First-principles data

r²SCAN molecular dynamics predicts that the recoil ejection of Cl from the surface of Cl-passivated 2×1 Si(100) surface with each dimer atom capped by a single Cl (outermost Cl atom with 1 Cl-Si bond to the surface, 5.107 eV recoil along the outward surface normal, 1.18 nm² cell, 0 K, single trajectory) has a Cl restoring force (t = 10.14 fs) of 2.73 eV/Å, a Cl restoring force (t = 22.52 fs) of 2.41 eV/Å, a Cl restoring force (t = 38.04 fs) of 1.89 eV/Å, a Cl restoring force (t = 58.66 fs) of 1.01 eV/Å and a Cl restoring force (t = 82.51 fs) of 0.36 eV/Å.